Task: estimate the r2SCAN result for Fe5Pt3Pd2 intermetallic (P4/mmm).
Answer: incompressibility 200 GPa

Task: estimate the PBEsol result for a C atom occupying a P lattice site (next to 6 Ti) in Ti3HfAs2P2 (P3m1) (1 in 8).
Answer: density of states within about 0.4 eV of the Fermi energy 0.386 states/eV per atom